DFT results

wurtzite polymorph of Al₀.₇₅Sc₀.₂₅N with P substituting for 8.33 of every 100 anions, fully relaxed, one Al₃₆Sc₁₂P₄N₄₄ SQS, lowest unconstrained polarization switching pathway found for 48 f.u. by DFT-LDA (remark: not checked against measurements) → energy barrier to polarisation reversal, ΔEb 69.4 meV per formula unit
polar orthorhombic (Pca21) ZrO2 with Ce on 6.25% of the cation sites, (111) film at +2% biaxial strain, one quasi-random Zr30Ce2O64 cell, lowest unconstrained path found for polarization reversal in 32 formula units by r2SCAN meta-GGA (remark: not checked against measurements) → energy barrier to polarisation reversal, ΔEb 15.6 meV per formula unit